| Crystal | Symmetry | System | experiment | Functional | Remark | Result |
|---|---|---|---|---|---|---|
| ScBeSi2 | I4/mmm | - | - | anisotropic Eliashberg theory in r2SCAN | - | superconducting temperature by anisotropic Eliashberg theory in r2SCAN 1.6 K |
| spinel MoAg<sub>2</sub>O<sub>4</sub> | - | - | formation enthalpy -200.5 kcal/mol (298 K) | DFT (r2SCAN) | - | energy of formation -1.3 eV per atom |
| SiClF<sub>2</sub> | P2<sub>1</sub>/c | - | - | r2SCAN+rVV10 with independent particles and HSE06's gap | - | electronic permittivity by independent particles 2.66; Abbe number 8.2; spread of the onset of absorption between polarisations 2.27 eV; limiting solar efficiency of a film 500 nm thick 5.4 %; absorption coefficient at 589 nm 0.00 per μm |
| Bi<sub>2</sub>NaO<sub>2</sub>Cl<sub>3</sub> | I4/mmm | - | - | DFT (r2SCAN) | without LO-TO splitting | top optical phonon 512 cm⁻¹ |
| NbSrO<sub>3</sub> | P4/mbm | - | - | DFT (r2SCAN) | - | net moment 0.0 μB per atom |
| AlGaN<sub>2</sub> | Pmc2<sub>1</sub> | - | - | hybrid DFT (HSE06) | - | net moment 0.0 μB per atom |
| Pb<sub>2</sub>HgPd<sub>5</sub>Mg<sub>2</sub> | R3m | - | - | DFT (r2SCAN) | - | volume 18 Å³ per atom |
| Hg<sub>2</sub>CsAsI<sub>2</sub> | P-4m2 | - | - | r2SCAN+rVV10 | - | volume 38 Å³ per atom |
| CdLiP | Pnma | - | - | DFT (r2SCAN) | - | energy of formation -0.5 eV per atom |
| Tm<sub>3</sub>Li<sub>2</sub>PS<sub>4</sub> | R-3m | - | - | hybrid DFT (HSE06) | 4f levels left out | computed band gap 1.4 eV |
| BiPbO<sub>2</sub>I | I4mm | - | - | hybrid DFT (HSE06) | - | energy of formation -1.1 eV per atom |
| Si<sub>2</sub>PH | Pnma | - | - | DFT (r2SCAN) | - | hole mass in the heaviest direction 2.87 mₑ; density-of-states mass of the holes 1.68 mₑ; holes' distance to the next band at their edge 0.07 eV; holes' least distance to the next band, among the states near their edge 0.00 eV; mean electron mass within the layers 0.44 mₑ |
| GaN<sub>2</sub>H<sub>6</sub>Cl<sub>3</sub> | C2/m | - | - | r2SCAN+D4 | - | computed band gap 4.0 eV |
| defect chalcopyrite In<sub>2</sub>CdSe<sub>4</sub> | - | - | - | r2SCAN+rVV10 | - | hole mass in the heaviest direction 0.83 mₑ; holes' distance to the next band at their edge 0.00 eV; electrons' least distance to the next band, among the states near their edge 1.70 eV; holes' least distance to the next band, among the states near their edge 0.00 eV; distance from the electrons' edge to the other spin's 0.00 eV; distance from the holes' edge to the other spin's 0.00 eV |
| TlCsCl<sub>2</sub> | Pm | - | - | r2SCAN, averaged at 300 K | - | mean hole mass 0.784 mₑ |
| In<sub>2</sub>Cd<sub>2</sub>Mg<sub>4</sub>Te | P-3m1 | - | - | DFT (r2SCAN) | - | energy of formation 0.0 eV per atom |
| CoTiZrSb<sub>2</sub> | R3m | - | - | the learned potential PET-OMATPES, at its own relaxed structure and not DFT's | - | volume in a learned potential, at its own relaxed structure 20.11 Å³ per atom; formation energy in a learned potential, at its own relaxed structures -0.610 eV per atom; energy above rivals in a learned potential, at its own relaxed structures 127 meV per atom |
| NaCa2ScO4 | Cm | gap: G0W0 | - | the Bethe-Salpeter equation (on r2SCAN's bands, from G0W0's gap) | - | computed photon energy of the first bright exciton (counted from G0W0's gap) 6.06 eV |
| Sr<sub>2</sub>SiSe<sub>3</sub>S | P2<sub>1</sub> | - | - | r2SCAN+rVV10 | - | energy of formation -1.7 eV per atom |
| SnIF | Pnma | - | - | r2SCAN+rVV10 | - | energy of formation -1.5 eV per atom |
| ZnLiN | F-43m | - | - | DFT (r2SCAN) | - | computed Kane energy of the transition across the least direct gap 6.77 eV; computed height of the onset of absorption above the band gap 0.07 eV |
| ThCl4 | I41/a | - | - | hybrid DFT (HSE06) | - | computed least direct gap 5.39 eV |
| Li2Si6O13 | Cc | - | - | r2SCAN+rVV10 | - | energy of formation -2.9 eV per atom |
| AgK<sub>2</sub>SbBr<sub>6</sub> | Fm-3m | - | - | r2SCAN+rVV10 | - | mean electron mass 0.28 electron masses |